Calculated properties

* ZnO:Cd (8.33 cat%), layered hexagonal structure with the layers fixed flat, clamped to the wurtzite phase's (0001) plane at +1% biaxial strain, one quasi-random Zn44Cd4O48 cell: r2SCAN+rVV10 Q$_{Bader}$(Zn), mean 1.30 e, Q$_{Bader}$(Cd), mean 1.23 e, Q$_{Bader}$(O), mean -1.30 e